Nb$_2$AsP (Imm2) | PET-OMat-S (machine-learned potential) | average volume per atom 17 Å³/atom